DFT results

cubic Mo3Si (Pm-3n), antimony substituting for molybdenum (Sb_Mo), rich limits from the elemental reference phases or the onset of spontaneous vacancy formation, neglecting secondary compound phases; r²SCAN (remark: not checked against measurements); solution energy (Mo-rich, Sb from bulk Sb) 3.69 eV; solution energy (Si-rich, Sb from bulk Sb) 3.25 eV
hexagonal AlTa2C (P6_3/mmc), osmium substituting for tantalum (Os_Ta); r²SCAN (remark: not checked against measurements); solution energy (against bulk Os and bulk Ta) 2.15 eV
hexagonal MoP (P-6m2), silver substituting for phosphorus (Ag_P), rich limits from the elemental reference phases or the onset of spontaneous vacancy formation, neglecting secondary compound phases; PBEsol on r²SCAN geometries (remark: not checked against measurements); solution energy (Mo-rich, Ag from bulk Ag) 2.50 eV; solution energy (P-rich, Ag from bulk Ag) 4.03 eV
Ir atom inserted into amorphous SrTiO3, net charge +2, Fermi energy at midgap, cell average over ground-state sites; HSE06 on r²SCAN geometries (remark: not checked against measurements; a learned potential made the glass); solution energy (against a free Ir atom) -4.46 eV